| formula | symmetry | method | mass density [g/cc] | ΔE vs. competing phases [meV atom⁻¹] | atomization energy per atom [eV atom⁻¹] |
|---|---|---|---|---|---|
| GaO₄Ta | Cmmm, #65 | r²SCAN | 8.01 | 30 | 6.35 |